| Formula | Theory | Remark | Result |
|---|---|---|---|
| cubic ScF3(110) with a WC-type MoP(10-11) overlayer | r2SCAN+rVV10 | this method failed a lab check: work of separation | work of separation (WoS) 0.72 J/m^2 |
| C2/m TaAs2(20-1) on Pnma Sr2Sn(001) | r2SCAN+rVV10 | this method failed a lab check: work of separation | work of separation (WoS) 1.60 J/m^2 |
| Ta3N5(011) with a Ni(001) overlayer | r2SCAN+rVV10 | this method failed its lab check | interfacial cleavage energy 2.28 J/m^2; work of adhesion (limited to the metal's work of cohesion) 2.28 J/m^2; contact angle 103 ° |
| Pm-3m VTc(110) on Pnma Sb2S3(101) | r2SCAN+rVV10 | this method failed a lab check: work of separation | work of separation (WoS) 2.95 J/m^2 |